According to r2SCAN+rVV10, without spin-orbit coupling, over all directions, orthorhombic Ti2Sn3O10 (titanium tin oxide) in Cmm2 has an electron effective mass m* of 2.07 m0.
At the r2SCAN+rVV10 level, cubic HgZn3Se4 (mercury zinc selenide) in P-43m shows a magnetization M of 0.00 μ_B/atom.
At the r²SCAN level, triclinic Ni7PtSi8 (nickel platinum silicide) in P-1 shows a bulk modulus K of 182 GPa.
At the r2SCAN, from the optical spectrum level, orthorhombic Co2CuGe2 (cobalt copper germanide) in Pmma shows a plasma frequency of the Drude term of 4.78 eV.
According to r²SCAN, the (211) surface of cubic La3Au3Bi4 intermetallic in I-43d (remark: may be polar) has a surface energy γ of 0.85 J m⁻².
According to Boltzmann equation in r2SCAN, phenacite-type Ge3N4 has a Wigner coherence term as a fraction of the total lattice thermal conductivity at room temperature (r2SCAN, Boltzmann transport) of 0.30 %, a κph anisotropy ratio (max/min, 300 K, r2SCAN-BTE) of 2.72, a κ_lat along the lowest-conductivity axis (T = 300 K, BTE, r²SCAN) of 38.39 W m⁻¹ K⁻¹, a r2SCAN BTE mode-averaged phonon linewidth normalized by frequency at room temperature of 0.22 %, a κl,avg (300 K, phonon BTE, r2SCAN) of 60.35 W m⁻¹ K⁻¹ and a mean phonon thermal conductivity κph at room temperature and 20 nm grain size calculated with the r2SCAN functional of 13.5 W m⁻¹ K⁻¹.
According to G0W0@PBEsol, D019 Fe3Ga in P63/mmc (start: PBEsol) has a G0W0/PBEsol hot-electron lifetime at 2 eV of 3.3 fs, an electron IMFP at 2 eV from PBEsol-based G0W0 of 1.2 nm, a PBEsol+G0W0 quasiparticle lifetime of holes 2 eV below the Fermi level of 2.7 fs, a hole inelastic mean free path at 2 eV (G0W0 on top of PBEsol) of 0.4 nm, an electron IMFP at 5 eV from PBEsol-based G0W0 of 0.9 nm and an IMFP of majority-spin electrons relative to minority-spin electrons at 2 eV (single-shot GW, PBEsol orbitals) of 14.2.
According to r²SCAN, LiTi2N in P63/mmc has a magnetization M of 0.00 μ_B/atom.
According to HSEsol, Cu2GeTeSe2 in Cmc21 has a volume of 22.6 Å^3/atom.
According to r2SCAN+rVV10, orthorhombic Cd2ZnSe2S(100) surface in Imm2 has a surface energy γ of 0.49 J m⁻².
According to HSE, pseudowollastonite-type SrSiO3 has a calculated Eg^dir of 6.48 eV and a calculated Eg^SOC of 6.42 eV.
At the r²SCAN level, cubic NaPd6PuO8 (sodium palladium plutonium oxide) in Pm-3 shows a formation energy from the elements of -1.24 eV/atom.